Simulation summary

We ran DFT (r2SCAN) on Sc6CN2 in No. 162 and found that its shear modulus μ is 48 GPa and its elastic modulus (E) is 124 GPa.